DFT results

formula  symmetry  system  theory  remark  result
Sc6AlN7  I4/mmm  at 3 GPa  N12  -  calculated band gap 0.0 eV
LaAsS  Pnma  -  mBEEF  -  volume 24 Å³ per atom
Ba2PdNiSb2  P-6m2  biaxially strained by +2.4% in the (0001) plane  HSE  doubtful: the cells may be in different spin or electronic states, so their differences needn't come from the stated change  net magnetic moment 0.2 μB per atom
B3Al5As3Bi5  R3m  -  PET-MAD-S 1.6 (machine-learned potential)  without LO-TO splitting  highest zone-center phonon frequency 631 cm⁻¹